Simulation summary

We ran r2SCAN on Au8Zn2Si [Immm] and found that its absorption of a small sphere in water (400 to 700 nm) is 22 μm²/μm³ and its absorption of a small sphere in water (700 to 1350 nm) is 2.8 μm²/μm³.
We ran r2SCAN on IrN₂Sr₂ [No. 139] and found that its absorption of a small sphere in water (400 to 700 nm) is 9.2 μm²/μm³ and its absorption of a small sphere in water (700 to 1350 nm) is 6.7 μm²/μm³.
When CuGa₄Ir₃La₂ [No. 115] is calculated with r2SCAN, the absorption of a small sphere in water (400 to 700 nm) is 17 μm²/μm³ and the absorption of a small sphere in water (700 to 1350 nm) is 5.7 μm²/μm³.
We ran r2SCAN on AuGeSr [No. 187] and found that its absorption of a small sphere in water (400 to 700 nm) is 28 μm²/μm³ and its absorption of a small sphere in water (700 to 1350 nm) is 10 μm²/μm³.
When LaNO₂Sc₂ [No. 164] is calculated with r2SCAN, the absorption of a small sphere in water (400 to 700 nm) is 45 μm²/μm³ and the absorption of a small sphere in water (700 to 1350 nm) is 5.6 μm²/μm³.
We ran r2SCAN on GeRu₅Ta₄ [No. 123] and found that its absorption of a small sphere in water (400 to 700 nm) is 8.4 μm²/μm³ and its absorption of a small sphere in water (700 to 1350 nm) is 5.7 μm²/μm³.
When Cu3Al2 [R-3m] is calculated with r2SCAN, the absorption of a small sphere in water (400 to 700 nm) is 11 μm²/μm³ and the absorption of a small sphere in water (700 to 1350 nm) is 6.1 μm²/μm³.
When BaGaGe₂Zn [No. 119] is calculated with r2SCAN, the absorption of a small sphere in water (400 to 700 nm) is 11 μm²/μm³ and the absorption of a small sphere in water (700 to 1350 nm) is 4.1 μm²/μm³.
We ran r2SCAN on MnFeRh4Ga2 [P4/mmm] and found that its absorption of a small sphere in water (400 to 700 nm) is 11 μm²/μm³ and its absorption of a small sphere in water (700 to 1350 nm) is 4.1 μm²/μm³.
When Ni₁₂Si₆Sr [No. 166] is calculated with r2SCAN, the absorption of a small sphere in water (400 to 700 nm) is 21 μm²/μm³ and the absorption of a small sphere in water (700 to 1350 nm) is 6.2 μm²/μm³.
When Ga₈InRu₃Y₃ [No. 221] is calculated with r2SCAN, the absorption of a small sphere in water (400 to 700 nm) is 14 μm²/μm³ and the absorption of a small sphere in water (700 to 1350 nm) is 4.5 μm²/μm³.
We ran r2SCAN on Ag₄Ca₃In₄ [No. 71] and found that its absorption of a small sphere in water (400 to 700 nm) is 19 μm²/μm³ and its absorption of a small sphere in water (700 to 1350 nm) is 5.7 μm²/μm³.